DFT results

Crystal; Symmetry; System; Functional; Result
PtPd2Al; Fmmm; neutral antisite platinum on the aluminum sublattice (Pt_Al), 32-atom cell; PBEsol; density of states within about 0.4 eV of the Fermi energy 0.761 states/eV per atom
ordered Zr0.375Ti0.625N; R-3m; -; PBEsol; "density of states within about 0.4 eV of the Fermi energy 0.383 states/eV per atom; arithmetic mean of the Voigt and Reuss shear moduli 177.0 GPa; E_Hill 439.0 GPa; C11 495.7 GPa; C12 142.9 GPa; C13 195.2 GPa"